Calculated properties

Crystal; Symmetry; Method; Remark; Lowest optical phonon frequency at Γ (imaginary shown as negative) [cm⁻¹]
K₂AuLiTe₂; C2/m; PET-OMat-S (machine-learned potential); -; 18.20
Al5P2AsSb2; Imm2; PET-OMAD-S (machine-learned potential); -; 54.94
Mn₂FeCoP₄; I-4; SevenNet-0 (machine-learned potential); doubtful: it relaxed to a cell whose proportions differ from the given one's by over 8%; -80.60
TiNb₂Ir₄Al; R-3m; DFT (PBEsol); -; -36.16